First-principles data

r²SCAN+rVV10 predicts that CsGaSbH in P3m1, #156 has an atomic volume of 28 Å³/atom.

r²SCAN gives MgZn4Al in F-43m an atomic volume of 16 Å³/atom.

r²SCAN gives the indium tin sulfide In<sub>2</sub>SnS<sub>4</sub> in Cmcm, #63 an atomic volume of 22 Å³/atom.

r²SCAN gives thorium heptaphosphide (ThP<sub>7</sub>) in P2<sub>1</sub>2<sub>1</sub>2<sub>1</sub>, #19 an atomic volume of 19 Å³/atom.

r²SCAN predicts that Y<sub>5</sub>MgIn<sub>3</sub> intermetallic in P6<sub>3</sub>/mcm, #193 has an atomic volume of 28 Å³/atom.

r²SCAN+U predicts that the cesium copper gold fluoride Cs<sub>2</sub>CuAuF<sub>8</sub> in Immm, #71 has an atomic volume of 18 Å³/atom.

r²SCAN gives FeCuGe4 in I4/mcm an atomic volume of 15 Å³/atom.

r²SCAN gives Sn<sub>3</sub>W(PO<sub>4</sub>)<sub>6</sub> in R3, #146 an atomic volume of 14 Å³/atom.